Formula & Case & Method & Remark & Result \\
\hline
borophosphosilicate glass with a 3:2:14 molar ratio of boron to phosphorus to silicon (model composition Si$_{28}$B$_{6}$P$_{4}$O$_{75}$) & reaction B-O + H2S → B-SH + H-O of one molecule with one B-O bond, for cleavage of an individual 1.37 Å B–O bond chosen for a low-lying transition state, target B bearing 3 O, departing O shared by 1 B and 1 Si, bridging angle 118° & r2SCAN+rVV10 & the glass is a bond-switching model; the attacked bond doesn't fully break; a higher saddle may lie on the way & calculated band gap E$_{g}$ at Γ for the transition structure 5.14 eV \\
amorphous AlN & reaction Al-N + H2S → Al-SH + H-N of one molecule with one Al-N bond, at one 1.87 Å bond picked as typical, with the attacked Al bonded to 4 N, and the leaving N to 3 Al at angles of 110° and 114° to the bond & PBE0-D3(BJ) on r2SCAN+rVV10 geometries & a learned potential made the glass & calculated E$_{g}$ (Γ point, unreacted cell without the molecule) 4.45 eV \\
amorphous-phase ZrO$_{2}$ & reaction Zr-O + H2S → Zr-SH + H-O of one molecule with one Zr-O bond, local geometry of one bond selected for a low transition state: length 2.01 Å, Zr–O–Zr angles involving it 99° and 151°, 6 O nearest neighbours at the attacked Zr, 3 Zr at the leaving O & PBE0-D3(BJ) on r2SCAN+rVV10 geometries & a learned potential made the glass & calculated E$_{g}$ (Γ point, unreacted cell without the molecule) 5.81 eV; calculated zone-center band gap of the supercell with the intact molecule next to the reaction site 5.37 eV \\
hydrogenated amorphous silicon, with 10% H (modelled as H12Si108) & reaction Si-Si + H2S → Si-SH + H-Si of one molecule with one Si-Si bond, at one 2.39 Å bond picked for a low transition state, with the attacked Si bonded to 4 Si, and the leaving Si to 4 Si at angles of 94°, 120° and 124° to the bond & r2SCAN+rVV10 & a learned potential made the glass & calculated E$_{g}$ (Γ point, unreacted cell without the molecule) 1.25 eV; calculated zone-center band gap of the supercell with the intact molecule next to the reaction site 1.17 eV; calculated band gap E$_{g}$ at Γ for the transition structure 1.15 eV; calculated zone-centre energy gap of the cell at the product geometry 1.20 eV \\
amorphous-phase HfSiO$_{4}$ & reaction Hf-O + H2S → Hf-SH + H-O of one molecule with one Hf-O bond, r(Hf–O) = 2 Å, θ(Hf–O–Si) = 164°, one bond selected for low E$_{TS}$, attacked Hf CN = 6 (O), leaving O CN = 1 (Si) + 1 (Hf) & PBE0-D3(BJ) on r2SCAN+rVV10 geometries & a learned potential made the glass; the attacked bond doesn't fully break; a higher saddle may lie on the way & calculated band gap E$_{g}$ at Γ for the transition structure 6.19 eV \\
amorphous BN with sp² bonding & reaction B-N + HBr → B-Br + H-N of one molecule with one B-N bond, local geometry of one bond selected for a low transition state: length 1.44 Å, B–N–B angles involving it 106° and 112°, 3 N nearest neighbours at the attacked B, 3 B at the leaving N & PBE0-D3(BJ) on r2SCAN+rVV10 geometries & the glass is a bond-switching model; the molecule falls apart with no barrier; the attacked bond doesn't fully break & calculated zone-centre energy gap of the cell at the product geometry 4.02 eV \\
amorphous-phase SnO$_{2}$ & reaction Sn-O + CH3OH → Sn-OCH3 + H-O of one molecule with one Sn-O bond, for one representative 2.13 Å Sn–O bond, attacked Sn coordinated by 6 O, leaving O by 3 Sn, at 99° and 105° to the breaking bond & PBE0-D3(BJ) on r2SCAN+rVV10 geometries & a learned potential made the glass & calculated E$_{g}$ (Γ point, unreacted cell without the molecule) 3.08 eV \\
amorphous Si$_{42}$C$_{10}$O$_{64}$ cell representing H-free SiOC with 9 at.% C & reaction Si-C + CH3OH → Si-OCH3 + H-C of one molecule with one Si-C bond, d(Si–C) = 1.97 Å at one site picked for a low product energy, attacked Si coordination 3 O + 1 C, leaving C coordination 4 Si, ∠ to bond 100°, 110°, 111° & r2SCAN+rVV10 & the glass is a bond-switching model & calculated E$_{g}$ (Γ point, unreacted cell without the molecule) 5.29 eV; calculated zone-center band gap of the supercell with the intact molecule next to the reaction site 5.14 eV; calculated zone-centre energy gap of the cell at the product geometry 5.15 eV \\
amorphous-phase InGaZnO$_{4}$ & reaction Zn-O + CH3OH → Zn-OCH3 + H-O of one molecule with one Zn-O bond, at one 1.99 Å bond picked for a low product, with the attacked Zn bonded to 5 O, and the leaving O to 1 Ga, 2 Zn and 1 In at angles of 88°, 104° and 137° to the bond & r2SCAN+rVV10 & a learned potential made the glass & calculated E$_{g}$ (Γ point, unreacted cell without the molecule) 1.43 eV \\
amorphous SiOCN with 11% H (modelled as Si40O40N18C10H14) & reaction Si-O + HCl → Si-Cl + H-O of one molecule with one Si-O bond, at one 1.6 Å bond picked as typical, with the attacked Si bonded to 4 O, and the leaving O to 2 Si at an angle of 142° to the bond & PBE0-D3(BJ) on r2SCAN+rVV10 geometries & the glass is a bond-switching model & calculated E$_{g}$ (Γ point, unreacted cell without the molecule) 6.67 eV; calculated zone-center band gap of the supercell with the intact molecule next to the reaction site 6.68 eV \\
amorphous-phase GeSe$_{2}$ & reaction Se-Se + H2S → Se-SH + H-Se of one molecule with one Se-Se bond, at one 2.36 Å bond picked as typical, with the attacked Se bonded to 1 Se and 1 Ge, and the leaving Se to 1 Ge and 1 Se at an angle of 98° to the bond & PBE0-D3(BJ) on r2SCAN+rVV10 geometries & a learned potential made the glass & calculated E$_{g}$ (Γ point, unreacted cell without the molecule) 2.36 eV; calculated zone-center band gap of the supercell with the intact molecule next to the reaction site 2.37 eV; calculated zone-centre energy gap of the cell at the product geometry 2.35 eV \\
amorphous-phase HfAl$_{2}$O$_{5}$ & reaction Hf-O + HBr → Hf-Br + H-O of one molecule with one Hf-O bond, single site picked for low TS energy, d(Hf–O) = 2.11 Å, attacked Hf coordination 7 O, leaving O coordination 3 Hf + 1 Al, angles to the bond at that O = 93°, 105°, 150° & PBE0-D3(BJ) on r2SCAN+rVV10 geometries & a learned potential made the glass; the molecule falls apart with no barrier; the attacked bond doesn't fully break & calculated zone-centre energy gap of the cell at the product geometry 6.26 eV \\
amorphous-phase Si$_{4}$O$_{5}$N$_{2}$ & reaction Si-N + H2 → Si-H + H-N of one molecule with one Si-N bond, a single 1.71 Å bond taken as typical, Si under attack has 1 Si–O and 3 Si–N bonds, leaving N bridges 3 Si with angles of 113° and 119° to the attacked bond & PBE0-D3(BJ) on r2SCAN+rVV10 geometries & a learned potential made the glass; the attacked bond doesn't fully break & calculated band gap E$_{g}$ at Γ for the transition structure 5.98 eV; calculated zone-centre energy gap of the cell at the product geometry 5.90 eV \\
amorphous GeSe & reaction Ge-Ge + HCl → Ge-Cl + H-Ge of one molecule with one Ge-Ge bond, at one 2.58 Å bond picked for a low transition state, with the attacked Ge bonded to 3 Se and 1 Ge, and the leaving Ge to 1 Se and 2 Ge at angles of 93° and 97° to the bond & PBE0-D3(BJ) on r2SCAN+rVV10 geometries & a learned potential made the glass; the attacked bond doesn't fully break & calculated band gap E$_{g}$ at Γ for the transition structure 1.94 eV; calculated zone-centre energy gap of the cell at the product geometry 2.01 eV \\
7 at.% F-doped silica glass (SiOF) modeled as Si$_{36}$F$_{8}$O$_{68}$ & reaction Si-O + H2S → Si-SH + H-O of one molecule with one Si-O bond, for cleavage of one 1.63 Å bond selected for a low transition-state energy, where the attacked Si has 4 O neighbors and the departing O has 2 Si neighbors, with an Si–O–Si angle of 132° & PBE0-D3(BJ) on r2SCAN+rVV10 geometries & the glass is a bond-switching model & calculated E$_{g}$ (Γ point, unreacted cell without the molecule) 8.47 eV; calculated zone-center band gap of the supercell with the intact molecule next to the reaction site 6.07 eV; calculated zone-centre energy gap of the cell at the product geometry 6.68 eV \\
amorphous Ta3N5 & reaction Ta-N + NH3 → Ta-NH2 + H-N of one molecule with one Ta-N bond, at one 2.06 Å bond picked as typical, with the attacked Ta bonded to 5 N, and the leaving N to 4 Ta at angles of 100°, 112° and 134° to the bond & PBE0-D3(BJ) on r2SCAN+rVV10 geometries & a learned potential made the glass & calculated E$_{g}$ (Γ point, unreacted cell without the molecule) 3.08 eV; calculated zone-center band gap of the supercell with the intact molecule next to the reaction site 3.02 eV \\